According to r2SCAN+rVV10, a P substitutional on O (PO) (site 2 of 3) in triclinic ScAu₃O₆ (P1̄, #2) (P doping level: 8.33%) has a net spin moment of the cell of 1 μB and a largest spin moment on one atom of 0.426 μB.
According to PBEsol, neutral antisite Pt on the Ag sublattice (PtAg) in trigonal Pt₂AgS₃ (P3̄m1, #164) (cell size N_atoms = 36) (remark: doubtful) has a net spin moment of the cell of 0.400 μB and a largest spin moment on one atom of 0.091 μB.
At the r2SCAN level, a neutral In vacancy (VIn) (site 1 of 3) in trigonal In₃Ga₄AlN₈ (P3m1, #156) (cell size N_atoms = 48) shows a net spin moment of the cell of 2.984 μB and a largest spin moment on one atom of 0.627 μB.
According to DD-RSH-CAM, a neutral Na vacancy (VNa) in orthorhombic NaGaBr₄ (Pnma, #62) (cell size N_atoms = 24) has a net spin moment of the cell of 1 μB.
According to PBEsol, a neutral Zn vacancy (VZn) (next to 3 S and 1 Se) in monoclinic Hg₂Zn₂S₃Se (Pm, #6) (cell size N_atoms = 32) (remark: doubtful) has a net spin moment of the cell of 0.137 μB and a largest spin moment on one atom of 0.039 μB.
At the PBEsol level, a Ti substitutional (TiNa) in cubic Na (Im3̄m, #229) (1/32 substitution) (remark: doubtful) shows a net spin moment of the cell of 3.912 μB.
According to PBEsol, a neutral Y vacancy (next to 2 N and 4 O) in Y3NO3 (R-3m) (28-atom cell) (remark: doubtful: the moment doesn't fit the electron count, so bands are partly filled on this k-mesh) has a net spin moment of the cell of 2.489 μB and a largest spin moment on one atom of 0.669 μB.
According to r2SCAN+rVV10, a neutral F vacancy (VF) (site 3 of 4) in monoclinic TlInTiF₆ (Cm, #8) (cell size N_atoms = 36) has a net spin moment of the cell of 1 μB and a largest spin moment on one atom of 0.535 μB.
According to MVS, a Zr substitutional on Li (ZrLi) (site 2 of 2) in Föppl-structure LiO (1/16 substitution) has a net spin moment of the cell of 3 μB and a largest spin moment on one atom of 0.399 μB.
At the r2SCAN+rVV10 level, a P substitutional on S (PS) (site 2 of 3) in hexagonal MgS (P6₃mc, #186) (1/24 substitution) shows a net spin moment of the cell of 1 μB and a largest spin moment on one atom of 0.327 μB.
At the mBEEF level, a neutral Li vacancy (VLi) in orthorhombic LiCNS (Pnma, #62) (cell size N_atoms = 32) (remark: doubtful: the moment doesn't fit the electron count, so bands are partly filled on this k-mesh) shows a net spin moment of the cell of 0.588 μB and a largest spin moment on one atom of 0.157 μB.
At the LDA level, an Ag substitutional on Si (AgSi) in wadsleyite (Mg₂SiO₄) (1/8 substitution) shows a net spin moment of the cell of 2.916 μB and a largest spin moment on one atom of 0.732 μB.
According to PBEsol, a neutral N interstitial in ScIn4N5 (Cm) (30-atom cell) has a net spin moment of the cell of 1.072 μB and a largest spin moment on one atom of 0.273 μB.
According to PBEsol, a Ga substitutional on Si (GaSi) in tetragonal HfSn₂SiO₈ (I4̄m2, #119) (1/4 substitution) has a net spin moment of the cell of 0.994 μB and a largest spin moment on one atom of 0.078 μB.
At the r2SCAN level, a P substitutional on Se (PSe) (site 2 of 6) in monoclinic Mg₃CdZn₂Se₆ (Cm, #8) (1/18 substitution) shows a net spin moment of the cell of 1 μB and a largest spin moment on one atom of 0.352 μB.
According to r2SCAN+D3(BJ), a Pb substitutional on Sb (PbSb) in stibioclaudetite (SbAsO₃) (P2₁/c, #14) (1/8 substitution) has a net spin moment of the cell of 1 μB and a largest spin moment on one atom of 0.161 μB.
At the HSE06 level, In substituting for Sr (12-fold site) in Ruddlesden–Popper Sr3Ti2O7 (I4/mmm) (1 in 6) (remark: doubtful) shows a net spin moment of the cell of 0.500 μB and a largest spin moment on one atom of 0.244 μB.
At the r2SCAN level, a Mg substitutional on Ge (MgGe) in cristobalite-like GeSe₂ (I4̄2d, #122) (Mg doping level: 10%) (remark: doubtful: the cell's symmetry or starting geometry may have kept it from a lower structure) shows a net spin moment of the cell of 2 μB and a largest spin moment on one atom of 0.190 μB.
According to r2SCAN, a neutral W vacancy (VW) (6-fold site) in monoclinic YAgW₂O₈ (C2/m, #12) (cell size N_atoms = 24) has a net spin moment of the cell of 2 μB and a largest spin moment on one atom of 0.620 μB.
According to PBEsol, a neutral O vacancy (VO) (next to 2 Fe and 1 Hf) in orthorhombic PbFe₂HfO₆ (Amm2, #38) (cell size N_atoms = 30) (remark: not the ground state) has a net spin moment of the cell of 28 μB and a largest spin moment on one atom of 3.650 μB.
At the DD-r2SCANH level, P substituting for O in Ba2SrSeO6 (Fm-3m) (1 in 24) shows a net spin moment of the cell of 1 μB.
At the r2SCAN level, an Y substitutional on Ca (YCa) in tetragonal CaWO₄ (I4₁/a, #88) (Y doping level: 12.5%) shows a net spin moment of the cell of 1.002 μB and a largest spin moment on one atom of 0.325 μB.
At the PBEsol+D3(BJ) level, a Pb substitutional on Ga (PbGa) in wurtz-stannite AgCd₂GaS₄ (1/4 substitution) shows a net spin moment of the cell of 0.925 μB and a largest spin moment on one atom of 0.170 μB.
According to r2SCAN, a F substitutional on O (FO) (next to 1 H and 1 P) in ferroelectric RbH₂PO₄ (1/16 substitution) (remark: doubtful) has a net spin moment of the cell of 0.407 μB and a largest spin moment on one atom of 0.009 μB.
According to mTASK, an Ag substitutional on Cd (AgCd) in rhombohedral CdCrF₆ (R3̄, #148) (1/4 substitution) has a net spin moment of the cell of 7 μB and a largest spin moment on one atom of 2.137 μB.
At the PBEsol level, P substituting for O (site 4 of 5) in Na2H4NiSe2O10 (P-1) (1 in 20) shows a net spin moment of the cell of 5 μB and a largest spin moment on one atom of 1.603 μB.
At the PBEsol level, neutral antisite Cu on the Si sublattice (CuSi) in tetragonal Cu₂MnSiS₄ (I4̄2m, #121) (cell size N_atoms = 32) shows a net spin moment of the cell of 17 μB and a largest spin moment on one atom of 3.974 μB.
At the PBEsol level, a neutral O vacancy (Vac_{O}) (site 2 of 2) in rhombohedral TiVO₃ (R32, #155) (cell size N_atoms = 40) shows a net spin moment of the cell of 0.000 μB and a largest spin moment on one atom of 1.503 μB.
According to PBEsol, a Cr substitutional on Al (CrAl) in cubic double perovskite Sr₂AlNbO₆ (1/4 substitution) has a net spin moment of the cell of 3 μB and a largest spin moment on one atom of 2.272 μB.
At the PBEsol level, Pt substituting for W in WO3 (Pm-3m) (11.1% Pt) (remark: doubtful: the cell isn't fully relaxed) shows a net spin moment of the cell of 2 μB and a largest spin moment on one atom of 0.113 μB.
According to PBEsol, a neutral O vacancy (Vac_{O}) (site 7 of 8) in monoclinic LiV₃O₈ (P2₁/m, #11) (cell size N_atoms = 48) (remark: doubtful: the moment doesn't fit the electron count, so bands are partly filled on this k-mesh) has a net spin moment of the cell of 1.333 μB and a largest spin moment on one atom of 0.617 μB.
According to BEEF-vdW, Si substituting for Al in Al2Te3 (I41md) (1 in 12) (remark: doubtful) has a net spin moment of the cell of 0.332 μB and a largest spin moment on one atom of 0.047 μB.